We ran rVV10 on triclinic Cr$_3$CoTe$_4$Br$_4$ (P1) and found that its mean separation ⟨d⟩ between chromium and its 6 closest neighbors is 2.674 Å.